First-principles data

## CaSn5Se6 in C2/m, holes
r²SCAN+SOC results
remark: The undoped crystal's own electrons and holes change the coefficient by 10 μV/K or more up to 10¹⁹ per cm³ at 600 K and up to 10¹⁹ at 900 K, and the second set's often at heavier doping and lower temperature too. Those values hang on the gap, and on giving electrons and holes the same relaxation time. r2SCAN usually makes a gap too narrow. HSE06 gives these bands a gap of 0.35 eV
(S²σ/τ)_max at T = 300 K: 9.9 ×10¹⁰ W/(m K² s)
(S²σ/τ)_max at T = 600 K: 31 ×10¹⁰ W/(m K² s)
(S²σ/τ)_max at T = 900 K: 55 ×10¹⁰ W/(m K² s)

## GeSi3 in P-4m2, #115, holes
PBEsol on HSE06 bands+SOC results
drift mobility μ_a along a at T = 300 K: 1100 cm2/V·s
c-axis drift mobility (300 K): 1100 cm2/V·s

## Li4Ca2MgSi2N6 in C2/m, #12
r2SCAN meta-GGA results
vib. free energy (50 K): 82 meV atom⁻¹
vib. free energy (100 K): 82 meV atom⁻¹
vib. free energy (200 K): 77 meV atom⁻¹
vib. free energy (298 K): 66 meV atom⁻¹
vib. free energy (600 K): -1 meV atom⁻¹
vib. free energy (1000 K): -142 meV atom⁻¹

## GeP2Se6 in R3, #146
r²SCAN+rVV10 and r²SCAN results
largest squared electromechanical coupling factor for thickness-shear vibration: 0.8 %
maximum clamped-film piezoelectric constant e_31,f: 0.26 C m⁻²
largest energy harvesting figure of merit e_31,f²/ε: 0.43 GPa

## ZnPdO3 in R-3, #148, T/K = 600
r2SCAN meta-GGA results
median free path of the heat carriers: 24 nm
thermal-conductivity-weighted median phonon group velocity: 3.2 km/s
median lifetime of heat-carrying phonons: 6.3 ps

## ZnBe3Te4 in P-43m, at 600 K
r2SCAN meta-GGA results
percentage ratio of third-order to harmonic forces under classical thermal sampling: 25
percentage contribution of four-phonon processes to the scattering of heat-carrying phonons: 16
percentage contribution of tunneling to thermal conductivity: 2

## Y2NiB4O10 in P21/c, at 600 K
r²SCAN+U results
50% thermal conductivity accumulation frequency at 100 nm grain size: 106 1/cm
90% thermal conductivity accumulation frequency at 100 nm grain size: 579 1/cm

## Cd3BeTe4 in I-42m
r²SCAN+rVV10 and r²SCAN results
elastic constant C11: 62.6 GPa
elastic constant C12: 39.0 GPa
elastic constant C13: 39.1 GPa
elastic constant C33: 60.9 GPa
elastic constant C44: 24.1 GPa
elastic constant C66: 24.7 GPa